DFT results

Ti-doped polar orthorhombic HfO₂ (Pca2₁) with Ti on 6.25% of cation sites, (111) film, -3% biaxial strain, Hf₃₀Ti₂O₆₄ SQS cell, homogeneous polarization switching via the tetragonal phase by r2SCAN+rVV10 (remark: not checked against measurements) => energy barrier to polarisation reversal, ΔE_b 44.9 meV per formula unit, energy of the polarization-reversed state with respect to the starting state, for a fixed dopant arrangement -3.5 meV per formula unit, ½ΔP on switching, c-axis component 60.5 μC/cm2, spontaneous polarization along the film normal 36.5 μC/cm2
wurtzite AlN co-doped with Mg (16.7% of cation sites) and Zr (16.7% of cation sites), zero stress, single Al₃₂Mg₈Zr₈N₄₈ SQS, homogeneous polarization switching via the nonpolar h-BN-like phase by DFT (PBEsol) (remark: not checked against measurements) => energy barrier to polarisation reversal, ΔE_b 78.2 meV per formula unit, energy of the polarization-reversed state with respect to the starting state, for a fixed dopant arrangement -6.1 meV per formula unit, ½ΔP on switching, c-axis component 113.3 μC/cm2
vacancy-compensated Fe-doped Pca2₁ Hf₀.₅Zr₀.₅O₂, Fe on 12.5% of cation sites and vacancies on 3.12% of O sites, unstressed, one Hf₁₄Zr₁₄Fe₄O₆₂ SQS, uniform polarization inversion, polar → tetragonal → reversed polar by r2SCAN meta-GGA (remark: not checked against measurements) => energy barrier to polarisation reversal, ΔE_b 69.6 meV per formula unit, energy of the polarization-reversed state with respect to the starting state, for a fixed dopant arrangement 61.1 meV per formula unit, ½ΔP on switching, c-axis component 38.8 μC/cm2
wurtzite ZnO with Li on 4.17% of the cation sites and In on 4.17% of the cation sites, stress-free, one quasi-random Zn44Li2In2O48 cell, lowest unconstrained path found for polarization reversal in 48 formula units by DFT (PBEsol) (remark: not checked against measurements) => energy barrier to polarisation reversal, ΔE_b 54.7 meV per formula unit
wurtzite-type AlN with scandium substituted on 8.33% of the cation sites, (0001) layer under equibiaxial strain of -2%, one Al₄₄Sc₄N₄₈ special quasi-random cell, domain-wall-free polarity inversion through the h-BN-like layered structure by r2SCAN meta-GGA (remark: not checked against measurements) => energy barrier to polarisation reversal, ΔE_b 551.3 meV per formula unit, energy of the polarization-reversed state with respect to the starting state, for a fixed dopant arrangement 0.0 meV per formula unit
Hf₀.₅Zr₀.₅O₂ (Pca2₁), (001) layer under equibiaxial strain of -2%, one Hf₁₆Zr₁₆O₆₄ special quasi-random cell, domain-wall-free switching through Pbcm with oxygen displaced across the cation layers by HSE06 on r2SCAN+rVV10 geometries (remark: not checked against measurements) => energy barrier to polarisation reversal, ΔE_b 170.1 meV per formula unit
Ge-doped polar orthorhombic Hf₀.₅Zr₀.₅O₂ (Pca2₁) with Ge on 6.25% of cation sites, film orientation (111), 0% biaxial strain, single quasi-random Hf₁₅Zr₁₅Ge₂O₆₄ supercell, lowest unconstrained path located for switching 32 formula units by DFT-LDA (remark: not checked against measurements; the saddle is unconfirmed) => energy barrier to polarisation reversal, ΔE_b 17.5 meV per formula unit
vacancy-compensated Gd-doped Pca2₁ ZrO₂, Gd on 6.25% of cation sites and vacancies on 1.56% of O sites, (111) film, -2% biaxial strain, Zr₃₀Gd₂O₆₃ SQS cell, homogeneous polarization switching via the tetragonal phase by DFT (PBEsol) (remark: not checked against measurements; the polar phase is strongly distorted) => energy barrier to polarisation reversal, ΔE_b 31.8 meV per formula unit, energy of the polarization-reversed state with respect to the starting state, for a fixed dopant arrangement 22.6 meV per formula unit, ½ΔP on switching, c-axis component 43.1 μC/cm2
wurtzite-structure AlN with an overall cation-site In fraction of 25% and the dopants placed only in every other basal plane, Al₃₆In₁₂N₄₈ cell relaxed to zero stress, spatially uniform P reversal passing through the layered hexagonal configuration by r2SCAN meta-GGA (remark: not checked against measurements) => energy barrier to polarisation reversal, ΔE_b 391.4 meV per formula unit, energy of the polarization-reversed state with respect to the starting state, for a fixed dopant arrangement 0.1 meV per formula unit, ½ΔP on switching, c-axis component 130.2 μC/cm2
polar orthorhombic (Pca21) Hf0.5Zr0.5O2 with Y on 6.25% of the cation sites and compensating vacancies on 1.56% of the O sites, (111) film at +3% biaxial strain, one quasi-random Hf15Zr15Y2O63 cell, uniform polarization reversal through the tetragonal structure by DFT (PBEsol) (remark: not checked against measurements; the tetragonal structure is distorted) => energy barrier to polarisation reversal, ΔE_b 12.5 meV per formula unit, energy of the polarization-reversed state with respect to the starting state, for a fixed dopant arrangement 7.3 meV per formula unit, ½ΔP on switching, c-axis component 38.4 μC/cm2
wurtzite-type Al₀.₇₅Sc₀.₂₅N with gallium substituted on 16.7% of the cation sites, (0001) layer under equibiaxial strain of -3%, one Al₂₈Sc₁₂Ga₈N₄₈ special quasi-random cell, domain-wall-free polarity inversion through the h-BN-like layered structure by HSE06 on r2SCAN+rVV10 geometries (remark: not checked against measurements) => energy barrier to polarisation reversal, ΔE_b 566.9 meV per formula unit
Ce-doped polar orthorhombic HfO₂ (Pca2₁) with Ce on 18.8% of cation sites, σ = 0, Hf₂₆Ce₆O₆₄ SQS (one configuration), homogeneous P reversal through Pbcm, O anions traversing the metal planes by r2SCAN+rVV10 (remark: not checked against measurements) => energy barrier to polarisation reversal, ΔE_b 145.1 meV per formula unit, energy of the polarization-reversed state with respect to the starting state, for a fixed dopant arrangement 1.1 meV per formula unit, ½ΔP on switching, c-axis component 73.0 μC/cm2
Ti-doped polar orthorhombic Hf₀.₅Zr₀.₅O₂ (Pca2₁) with Ti on 6.25% of cation sites, (111) film, +1% biaxial strain, Hf₁₅Zr₁₅Ti₂O₆₄ SQS cell, homogeneous polarization switching via the tetragonal phase by r2SCAN meta-GGA (remark: not checked against measurements) => energy barrier to polarisation reversal, ΔE_b 53.8 meV per formula unit, energy of the polarization-reversed state with respect to the starting state, for a fixed dopant arrangement 4.5 meV per formula unit, ½ΔP on switching, c-axis component 46.9 μC/cm2
HfO₂ (Pca2₁), (001) film at 0% in-plane biaxial strain, single-domain switching, polar and nonpolar (spacer) layers trading places by HSE06 on r2SCAN+rVV10 geometries (remark: not checked against measurements) => energy barrier to polarisation reversal, ΔE_b 83.2 meV per formula unit
cation-codoped polar orthorhombic HfO₂ containing Y (6.25% of cation sites) and Ta (6.25% of cation sites), zero stress, one Hf₂₈Y₂Ta₂O₆₄ SQS supercell, best unconstrained minimum-energy path found for switching 32 f.u. by HSE06 on r2SCAN+rVV10 geometries (remark: not checked against measurements) => energy barrier to polarisation reversal, ΔE_b 66.5 meV per formula unit
cation-codoped polar orthorhombic HfO₂ containing In (12.5% of cation sites) and Ta (12.5% of cation sites), stress-free, one SQS (Hf₂₄In₄Ta₄O₆₄), homogeneous switching, polar layers become spacers and spacers become polar by DFT-LDA (remark: not checked against measurements) => energy barrier to polarisation reversal, ΔE_b 93.8 meV per formula unit, energy of the polarization-reversed state with respect to the starting state, for a fixed dopant arrangement -0.4 meV per formula unit, ½ΔP on switching, c-axis component 56.4 μC/cm2
polar orthorhombic (Pca21) ZrO2 with Si on 3.12% of the cation sites and uncompensated vacancies on 1.56% of the O sites, stress-free, one quasi-random Zr31SiO63 cell, uniform polarization reversal with oxygen crossing the cation planes, through Pbcm by HSE06 on r2SCAN+rVV10 geometries (remark: not checked against measurements) => energy barrier to polarisation reversal, ΔE_b 172.1 meV per formula unit
wurtzite AlN co-doped with Zn (4.17% of cation sites) and Ta (2.08% of cation sites), zero stress, one Al₄₅Zn₂TaN₄₈ SQS supercell, best unconstrained minimum-energy path found for switching 48 f.u. by r2SCAN+rVV10 (remark: not checked against measurements) => energy barrier to polarisation reversal, ΔE_b 90.7 meV per formula unit
vacancy-compensated Sr-doped Pca2₁ HfO₂, Sr on 3.12% of cation sites and vacancies on 1.56% of O sites, (111) thin film, in-plane biaxial strain -3%, one Hf₃₁SrO₆₃ quasirandom supercell, homogeneous ferroelectric switching along the polar/spacer layer-exchange path by r2SCAN meta-GGA (remark: not checked against measurements) => energy barrier to polarisation reversal, ΔE_b 41.5 meV per formula unit, energy of the polarization-reversed state with respect to the starting state, for a fixed dopant arrangement 36.2 meV per formula unit, ½ΔP on switching, c-axis component 50.5 μC/cm2
wurtzite AlN co-doped with Ca (25% of cation sites) and Si (25% of cation sites), zero stress, single Al₂₄Ca₁₂Si₁₂N₄₈ SQS, homogeneous polarization switching via the nonpolar h-BN-like phase by r2SCAN meta-GGA (remark: not checked against measurements) => energy barrier to polarisation reversal, ΔE_b 327.0 meV per formula unit, energy of the polarization-reversed state with respect to the starting state, for a fixed dopant arrangement 11.9 meV per formula unit, ½ΔP on switching, c-axis component 119.9 μC/cm2
vacancy-compensated Ca-doped Pca2₁ Hf₀.₅Zr₀.₅O₂, Ca on 3.12% of cation sites and vacancies on 1.56% of O sites, film orientation (001), +2% biaxial strain, single quasi-random Zr₁₆Hf₁₅CaO₆₃ supercell, lowest unconstrained path located for switching 32 formula units by r2SCAN meta-GGA (remark: not checked against measurements; the path passes a structure below both polar states; its saddle is one of uniform reversal) => energy barrier to polarisation reversal, ΔE_b 10.1 meV per formula unit
polar Pca2₁ HfO₂ with cation-site Ta and anion-site N fractions of 6.25% and 3.12% respectively, unstressed, one Hf₃₀Ta₂O₆₂N₂ SQS, uniform polarization inversion, polar → tetragonal → reversed polar by DFT-LDA (remark: not checked against measurements; the tetragonal structure is distorted) => energy barrier to polarisation reversal, ΔE_b 80.9 meV per formula unit, energy of the polarization-reversed state with respect to the starting state, for a fixed dopant arrangement -1.5 meV per formula unit, ½ΔP on switching, c-axis component 56.7 μC/cm2
Ce-doped polar orthorhombic HfO₂ (Pca2₁) with Ce on 6.25% of cation sites, (111) layer under equibiaxial strain of -3%, one Hf₃₀Ce₂O₆₄ special quasi-random cell, domain-wall-free switching through Pbcm with oxygen displaced across the cation layers by DFT-LDA (remark: not checked against measurements) => energy barrier to polarisation reversal, ΔE_b 129.0 meV per formula unit, energy of the polarization-reversed state with respect to the starting state, for a fixed dopant arrangement 9.3 meV per formula unit, ½ΔP on switching, c-axis component 66.9 μC/cm2
vacancy-compensated Lu-doped Pca2₁ ZrO₂, Lu on 12.5% of cation sites and vacancies on 3.12% of O sites, unstressed, one Zr₂₈Lu₄O₆₂ SQS, uniform polarization inversion, polar → tetragonal → reversed polar by DFT (PBEsol) (remark: not checked against measurements) => energy barrier to polarisation reversal, ΔE_b 11.2 meV per formula unit, energy of the polarization-reversed state with respect to the starting state, for a fixed dopant arrangement 1.5 meV per formula unit, ½ΔP on switching, c-axis component 38.0 μC/cm2